We ran hybrid DFT (HSE06) on Mg on Al's site next to a vacancy of Al in rhombohedral LaAlO3 (R-3c) (remark: the host may rearrange around Mg_Al–v_Al(+2); another spin is within 0.1 eV) and found that its net spin moment at charge +2 is 4 μB.
We ran DFT (r2SCAN) on the (0 0 1) surface of barium gallium nitride (Ba₃Ga₃N₅) (C2/c) (a half-occupied layer of Ba termination above N) and found that its height of occupied surface states above the valence-band maximum (VBM) is 0.20 eV, its offset of the empty surface band minimum below the bulk CBM is 1.61 eV and its directionally averaged tensile surface stress is 0.5 N/m.
When N substituting for Se in K₂ThSeS₂ (C2/m) (at the defect's most favorable μ limit) is calculated with r2SCAN+rVV10 with HSE06 band edges (remark: further charges may be stable), the formation energy at the VBM for charge state +2 is 0.72 eV, the formation energy at the VBM for charge state +1 is 1.18 eV and the formation energy at the VBM for charge state -1 is 3.46 eV.
We ran hybrid DFT (HSE06) on antisite Ca on the Ag sublattice in calcium silver bismuth sulfide (Ca₂AgBiS₄) (Fmm2) and found that its E(1+/0) - E_VBM is 1.31 eV and its donor ionization energy (1+/0) is 0.00 eV.
When the (0 1 0) surface of SrPtIn₄ intermetallic (Cmcm) (a half-occupied layer of In termination above In) is calculated with DFT (r2SCAN), the E_surf is 0.79 J/m2.
We ran r2SCAN with HSE06 band edges on Ti vacancy in Ba3Ti2O7 (Fmm2) (remark: further charges may be stable) and found that its free-to-bound emission linewidth at 300 K (electron capture in charge state -3) is 0.49 eV.
When the (001) surface of Ru2Sn3 (P-4c2) (ending in half a plane of Ru over 2 Sn) is calculated with DFT (r2SCAN), the directionally averaged tensile surface stress is -0.2 N/m.
We ran DFT (r2SCAN) on a (0 0 1)-oriented α-WB surface (B termination above W) and found that its E_surf is 2.72 J/m2.
When the (0 0 1) surface of strontium bismuth oxide (Sr₆Bi₃O₂) (I4/mmm) (Sr termination above Bi) is calculated with r2SCAN+rVV10, the E_surf is 0.42 J/m2.
We ran hybrid DFT (HSE06) on interstitial F next to O substituting for F in fluorite CaF₂ (remark: O_F–F_i(+2) has rearranged away from the named sites; the host may rearrange around O_F(+2)) and found that its pair binding energy (O_F²⁺ + Fᵢ⁰ ⇌ (O_F-Fᵢ)²⁺, > 0 is attractive) is 1.35 eV.
When antisite S on the O sublattice in La₃ONS₂ (C2/m) is calculated with r2SCAN with HSE06 band edges, the ZPL energy for electron capture by the +1 charge state is 2.36 eV, the reorganisation energy λ for electron capture by a centre of charge +1 is 0.39 eV, the average phonon energy for electron capture in charge state +1 is 39 meV, the lower-bound estimate of the Huang–Rhys parameter S for electron trapping in charge state +1 is 9.8, the configuration-coordinate crossing-point barrier for electron capture by the +1 charge state is 2.53 eV and the photoluminescence peak energy for radiative recombination of a conduction-band electron with the defect in charge state +1 is 1.98 eV.
We ran hybrid DFT (HSE06) on Si vacancy in Ca2Mg2GeSi (P4mm) (remark: further charges may be stable) and found that its E(2+/1+) - E_VBM is 0.45 eV, its E_CBM - E(2+/1+) is 0.04 eV, its E(1+/0) - E_VBM is 0.48 eV and its donor ionization energy (1+/0) is 0.01 eV.
When a neutral As vacancy in In2AsSe (R-3m) (As-rich) is calculated with DFT (r2SCAN), the defect formation enthalpy ΔHf is 1.72 eV.
When Tb substituting for W in WOBr₄ (I4) is calculated with r2SCAN+rVV10 with HSE06 band edges (remark: further charges may be stable), the number of unpaired electrons outside 4f shells in charge state -1 is 0.00, the number of unpaired electrons outside 4f shells in charge state -2 is 1 and the number of unpaired electrons outside 4f shells in charge state -3 is 0.00.
When a Cd vacancy defect in chalcopyrite CdSnP₂ is calculated with r2SCAN+rVV10 with HSE06 band edges (remark: further charges may be stable), the free-to-bound emission linewidth at 300 K (electron capture in charge state +1) is 0.25 eV.
When a substitutional Al dopant in diamond cubic Si (Fd3̄m) is calculated with r2SCAN with HSE06 band edges, the acceptor ionization energy (0/1-) is 0.14 eV and the E_CBM - E(0/1-) is 1.00 eV. Measurements on Si (Fd-3m) find a defect level above the valence band of 67 meV (single crystal, for Al, shallow acceptor) and a defect level above the valence band of 68.5 meV (for Al, acceptor, ionization energy).